willemite-II Si3N4 | RPBE (remark: doubtful: it includes the strain energy of another functional's geometry) | formation energy per atom: -0.90 eV per atom [measured: Si3N4 (β, P63): formation enthalpy -827.8 kJ/mol]
CaHfAs2 [No. 166], +0.5% biaxial strain in the (0001) plane | DFT-PBEsol | a: 3.907 Å | c-axis length: 20.09 Å | volumetric mass density: 6.912 g/cm3 | average nearest-neighbour interatomic distance: 2.762 Å | min. Ca–1NN distance: 2.911 Å | longest Ca–neighbour distance in the first coordination sphere: 2.911 Å
TiSi [No. 65], +4.5% biaxial strain in the (001) plane | optB88-vdW | cell volume per atom: 15.5 Å3/atom
rock-salt ScN [Fm-3m], -2.25% biaxial strain in the (001) plane | SCAN | strain energy: 22.15 meV/atom | mean biaxial stress (tension positive): -13.77 GPa